First-principles data

At the HSE06-D3(BJ)//r²SCAN+rVV10 level, the reaction Si2H6(g) + H* → Si2H5* + H2(g) (exchange with a surface group; the molecule's Si atom gives one of its own H atoms to the leaving group, and takes the surface's) at a surface Ge atom on H-covered Ge(111) (1.25 nm² cell) (remark: not checked against measurements) shows an activation barrier (from the adsorbed state) of 2.15 eV, a transition-state energy (relative to the separated reactants) of 1.80 eV, a reverse barrier (from the adsorbed products) of 2.47 eV and an overall barrier (largest rise from any state to a later one, desorption included) of 2.15 eV.